LaGaTeSe (Pm, No. 6), 2/2 SL / vdW-DF-cx (remark: doubtful: it includes the strain energy of another functional's geometry) / ΔH_f: -1.27 eV/atom
ordered NbSe0.5S0.5 (Pmm2, No. 25), 4/4 SL / DFT (r2SCAN) / ΔH_f: -0.86 eV/atom
CrHfCN (Pmma), 2 + 2 superlattice / hybrid DFT (HSE06) (remark: doubtful: it includes the strain energy of another functional's geometry) / ΔH_f: -0.78 eV/atom
RbKNb2O6 (Amm2, No. 38), 2/2 SL / DFT (LDA) (remark: doubtful: it includes the strain energy of another functional's geometry) / ΔH_f: -2.89 eV/atom
ZnSbP (R3m, No. 160) / RPA@r²SCAN (remark: doubtful: it includes the strain energy of another functional's geometry) / ΔH_f: 0.18 eV/atom
MoPtPd (Imm2, No. 44) / DFT-PBEsol / ΔH_f: -0.29 eV/atom
SrYO2Br (I4mm, No. 107) / DFT (r2SCAN) / ΔH_f: -3.19 eV/atom
antiperovskite Ca3SnO (Pm-3m) / vdW-DF-cx (remark: doubtful: it includes the strain energy of another functional's geometry) / ΔH_f: -1.87 eV/atom
MnVFeSi (F-43m, No. 216), 1/1 SL / SevenNet-0 (machine-learned potential) (remark: not the ground state) / ΔH_f: -0.34 eV/atom
Nb3Tl (Pm-3n, No. 223) / SevenNet-0 (machine-learned potential) / ΔH_f: 0.19 eV/atom
Hf2WAl2Ga (C2/m, No. 12) / hybrid DFT (HSE06) / ΔH_f: -0.40 eV/atom
Sc2AsBi (R-3m) / hybrid DFT (HSE06) (remark: doubtful: it includes the strain energy of another functional's geometry) / ΔH_f: -1.21 eV/atom